formula & system & method & remark & E$_{rem}$, lowest value among the sites found, any ligands sourced from the surface [eV] \\
\hline
bare RuAl(110) following oxygen adsorption, 16.0 × 10¹⁴ cm⁻² O added & removal of one surface atom as Ru(g), surface area of 1.00 nm² per cell & rev-vdW-DF2//r²SCAN+rVV10 & not checked against measurements; a rebuilt layer, which a real surface needn't reach; an upper bound; r2SCAN+rVV10's magnetism here may be an artefact & 6.48 \\
AlN(10-10), with one NH2 on each top Al and one H on each top N, after adsorbing 6.5 HCl per nm² & removal of one surface atom as NH3(g), 0.93 nm² cell & r²SCAN+rVV10 & not checked against measurements; an upper bound & 0.83 \\
Mo(110) with 3.6 Cl atoms per nm² coadsorbed with a pre-existing (2×1) half monolayer of O in three-fold hollow sites & removal of one surface atom as Mo(g), surface area of 1.12 nm² per cell & RPBE//r²SCAN+rVV10 & not checked against measurements; a rebuilt layer, which a real surface needn't reach; an upper bound & 6.14 \\
initially bare Ge(100), with buckled dimers (p(2×2)), after adsorbing 12.5 H per nm² & removal of one surface atom as GeH4(g), 1.28 nm² cell & r²SCAN+rVV10 & not checked against measurements; a rebuilt layer, which a real surface needn't reach; an upper bound & 1.20 \\
Ir(111) surface carrying 3.9 adsorbed nitrogen atoms per nm², with no termination before adsorption & removal of one surface atom as Ir(g), surface area of 0.76 nm² per cell & r²SCAN+rVV10 & not checked against measurements; an upper bound & 8.73 \\
rearranged form of bare β-Ga2O3(010), after adsorbing 2.9 H per nm² & removal of one surface atom as H2O(g), 1.37 nm² cell & HSE06//r²SCAN+rVV10 & not checked against measurements; a rebuilt layer, which a real surface needn't reach; an upper bound & 2.30 \\
hydroxyl-terminated bixbyite Y$_{2}$O$_{3}$(111) (3.1 bridging OH nm⁻²) with an additional 1.0 HF nm⁻² adsorbed & removal of one surface atom as H2O(g), surface area of 1.94 nm² per cell & HSE06//r²SCAN+rVV10 & not checked against measurements; an upper bound & 1.32 \\
Cu(110) surface carrying 11.2 adsorbed fluorine atoms per nm², with no termination before adsorption & removal of one surface atom as CuF(g), surface area of 0.72 nm² per cell & r²SCAN+rVV10 & not checked against measurements; a rebuilt layer, which a real surface needn't reach; an upper bound & 3.61 \\
hydroxylated wurtzite-structure ZnO(0001) with 5.6 bridging OH per nm², following replacement of 3.7 OH per nm² with Cl & removal of one surface atom as ZnCl2(g), surface area of 1.08 nm² per cell & r²SCAN+rVV10 & not checked against measurements; an upper bound; the polar slab has an unscreened field & 4.12 \\
MgO(100) (initially clean) + 11.4 HF(ads) per nm² & removal of one surface atom as H2O(g), surface area of 1.41 nm² per cell & rev-vdW-DF2//r²SCAN+rVV10 & not checked against measurements; a rebuilt layer, which a real surface needn't reach; an upper bound & 3.68 \\
initially unpassivated silicon (111), 2×2 adatom model with rest atoms, after adsorbing 11.7 hydrogen atoms per nm² & removal of one surface atom as SiH4(g), surface area of 1.53 nm² per cell & r²SCAN+rVV10 & not checked against measurements; a rebuilt layer, which a real surface needn't reach; an upper bound & 2.51 \\
rearranged form of fluorinated rutile TiO2(110), with terminal F and bridging F, after replacing 5.2 O per nm² by 2 F each & removal of one surface atom as TiF4(g), surface area of 1.15 nm² per cell & rev-vdW-DF2//r²SCAN+rVV10 & not checked against measurements; a rebuilt layer, which a real surface needn't reach; an upper bound; sensitive to the slab's thickness & 0.43 \\
Br-adsorbed NiSi(010) (3.5 atoms/nm² on the bare surface, Pnma setting with b shortest) & removal of one surface atom as NiBr2(g), surface area of 1.13 nm² per cell & RPBE//r²SCAN+rVV10 & not checked against measurements; a rebuilt layer, which a real surface needn't reach; an upper bound; the starting surface has a lower form & 3.42 \\
clean Si–Co–Si-terminated CoSi$_{2}$(111) & removal of one surface atom as Co(g), surface area of 1.10 nm² per cell & RPBE//r²SCAN+rVV10 & not checked against measurements; an upper bound & 5.77 \\
Al(110) surface carrying 6.7 adsorbed chlorine atoms per nm², with no termination before adsorption & removal of one surface atom as AlCl3(g), surface area of 0.90 nm² per cell & rev-vdW-DF2//r²SCAN+rVV10 & not checked against measurements; an upper bound & 1.45 \\
bare InP(110) following fluorine adsorption, 12.2 × 10¹⁴ cm⁻² F added & removal of one surface atom as InF3(g), surface area of 1.47 nm² per cell & rev-vdW-DF2//r²SCAN+rVV10 & not checked against measurements; a rebuilt layer, which a real surface needn't reach; an upper bound & 4.23 \\
initially bare diamond(100), with symmetric dimers (2×1), after adsorbing 23.7 F per nm² & removal of one surface atom as CF4(g), 1.01 nm² cell & RPBE//r²SCAN+rVV10 & not checked against measurements; a rebuilt layer, which a real surface needn't reach; an upper bound; r2SCAN+rVV10's magnetism here may be an artefact & 1.04 \\
initially bare m-ZrO$_{2}$(-111) after substitution of 6.8 O/nm² by 2 Br per O removed & removal of one surface atom as ZrBr4(g), surface area of 1.33 nm² per cell & rev-vdW-DF2//r²SCAN+rVV10 & not checked against measurements; a rebuilt layer, which a real surface needn't reach; an upper bound & 0.66 \\
restructured a-InGaZnO$_{4}$ with OH groups after adsorption of 1.7 HF molecules per nm² & removal of one surface atom as ZnF2(g), surface area of 1.16 nm² per cell & r²SCAN+rVV10 & not checked against measurements; a rebuilt layer, which a real surface needn't reach; an upper bound; one patch of a glass that a learned potential made & 4.20 \\
HF-dosed SiO$_{2}$ (0001) surface (α-quartz, initially 9.7 geminal Si-OH per nm²) after adsorption of 4.2 HF per nm² & removal of one surface atom as SiF4(g), surface area of 1.44 nm² per cell & RPBE//r²SCAN+rVV10 & not checked against measurements; a rebuilt layer, which a real surface needn't reach; an upper bound & 2.48 \\
Al$_{2}$O$_{3}$ (amorphous, initially bare) after HCl adsorption to a surface coverage of 7.2 per square nanometer & removal of one surface atom as H2O(g), surface area of 1.11 nm² per cell & RPBE//r²SCAN+rVV10 & not checked against measurements; a rebuilt layer, which a real surface needn't reach; an upper bound; one patch of a glass that a learned potential made & 0.79 \\
rearranged bare (0001) surface of β-Si$_{3}$N$_{4}$ after chlorine replaces 2.7 nitrogen atoms per square nanometer in a ratio of 3 Cl to one N & removal of one surface atom as SiCl4(g), surface area of 1.50 nm² per cell & r²SCAN+rVV10 & not checked against measurements; a rebuilt layer, which a real surface needn't reach; an upper bound & 3.63 \\
monoclinic HfO$_{2}$(001) surface, aminated to give 3.8 bridging NH$_{2}$ and 3.8 bridging OH per nm², onto which 5.7 HCl per nm² have been adsorbed & removal of one surface atom as H2O(g), surface area of 1.05 nm² per cell & r²SCAN+rVV10 & not checked against measurements; a rebuilt layer, which a real surface needn't reach; an upper bound; the starting surface has a lower form & 1.76 \\
4H-SiC(0001), with one H on each top Si atom, after adsorbing 4.1 HCl per nm² & removal of one surface atom as SiHCl2(g), surface area of 0.98 nm² per cell & HSE06//r²SCAN+rVV10 & not checked against measurements; a rebuilt layer, which a real surface needn't reach; an upper bound; on the hexagonally stacked one of this polytype's two terraces & 3.57 \\